crystal; symmetry; method; remark; top optical phonon [cm⁻¹]
Nb4ZnGeC2; P-6m2; PET-OMat-S (machine-learned potential); without LO-TO splitting; 620